Computed values

Rb_i in a-SiCN:H ([H] = 39 at.%), q = +1 e, Fermi level in mid-gap, arithmetic mean over the global-minimum sites of the cells | PBEsol on r²SCAN geometries (remark: not checked against measurements; the glass is a bond-switching model; the glass settled further in some cells) | solution energy (against bulk Rb) -0.63 eV | solution energy (against a free Rb atom) -1.46 eV
TiN (Fm-3m, No. 225), copper-on-titanium substitution (CuTi) | optB86b-vdW on r²SCAN geometries (remark: not checked against measurements) | solution energy (against bulk Cu and bulk Ti) 4.77 eV
interstitial La in a-SiOₓ with stoichiometry parameter x = 1.5, q = +3 e, Fermi level in mid-gap, arithmetic mean over the global-minimum sites of the cells | DFT (r2SCAN) (remark: not checked against measurements; the glass is a bond-switching model; the glass settled further in some cells) | solution energy (against bulk La) 2.00 eV | solution energy (against a free La atom) -1.93 eV
Ta2N (P-31m), Ti on Ta's site, rich limits set by the pure elements or spontaneous vacancies, ignoring other compounds | optB86b-vdW on r²SCAN geometries (remark: not checked against measurements) | solution energy (Ta-rich, Ti from bulk Ti) -0.88 eV | solution energy (N-rich, Ti from bulk Ti) -2.43 eV